cubic Rb2CaBeF6 in Fm-3m, no. 225 was studied in hybrid DFT (HSE06), where its computed bandgap equals 9.78 eV.
Within DFT (PBE), monoclinic Li5MnO3 in P2_1/m, no. 11 is found to have a computed bandgap of 0.72 eV.
monoclinic RbGd2F7 in C2/m, no. 12 was studied in DFT (PBE), where its computed bandgap equals 3.84 eV.
Within DFT (r2SCAN), rhombohedral Na2Au3Al in R-3m, no. 166 is found to have a computed bandgap of 0.00 eV.
Within hybrid DFT (HSE06), triclinic Hg5O3Br in P-1, no. 2 is found to have a computed bandgap of 1.89 eV.
Within r²SCAN+rVV10, monoclinic Sb3S4I in P2_1/m, no. 11 is found to have a computed bandgap of 1.26 eV.
Within HSE06+D3, orthorhombic PdCl2 in Immm, no. 71 is found to have a computed bandgap of 2.11 eV.
Hf2TaW2C5 in I4/mmm was studied in DFT (r2SCAN), where its computed bandgap equals 0.00 eV.
monoclinic DyAl(BO3)2 in C2, no. 5 was studied in hybrid DFT (HSE06) (remark: 4f levels left out), where its computed bandgap equals 7.03 eV.
monoclinic Rb5Sc3Mo2Se10 in C2/m, no. 12 was studied in hybrid DFT (HSE06), where its computed bandgap equals 2.04 eV.
orthorhombic LaP3O9 in C222_1, no. 20 (start: r²SCAN) was studied in GW (G₀W₀@r²SCAN), where its computed bandgap equals 9.05 eV.
Within hybrid DFT (HSE06), SrCa(CO3)2 in R-3 is found to have a computed bandgap of 6.95 eV.